DFT results

crystal & case & method & remark & Ir 4f7/2 binding energy (referenced to the Fermi level, calibrated to one measured line) [eV] & Ir 4f7/2 binding energy shift relative to the substrate peak [eV] & ΔBE_initial(Ir 4f7/2) vs. substrate peak [eV] & core-hole screening contribution to the Ir 4f7/2 BE shift relative to the substrate signal [eV] \\
\hline
clean Ir(111) surface & surface Ir atom (bonded to 9 Ir, and to O of the adsorbate; 0.1 Å above the adsorbate-free surface's top heavy atom; one of 2 alike) beside intact adsorbed HCHO, at a coverage of 0.98/nm² & r2SCAN ΔSCF on r2SCAN+rVV10 geometries & at best metastable, as a reacted form is lower & 60.58 & -0.23 & -0.26 & 0.03 \\